First-principles data

compound	case	theory	remark	quadrupole coupling C_Q of ²H [MHz]	field-gradient asymmetry η
amorphous InGaZnO4 quenched at 270 K/ps	H atom (of a hydroxyl; nearest O at 0.977 and 1.81 Å; its O has Zn at 2.15 Å (which has 3 O), In at 2.18 Å (6 O), In at 2.37 Å (5 O)) at interstitial H (charge -1; as a hydroxyl; nearest metals Ga at 2.4 Å, In at 2.5 Å, Zn at 2.5 Å, In at 2.8 Å and In at 2.8 Å)	HSE06 on r2SCAN geometries	such values missed their lab check, which had only other elements; a learned potential made the glass; metals trap two of the electrons, and in HSE06 such forms are almost never as stable as charge +1; includes a lasting rearrangement of the glass	0.257	0.03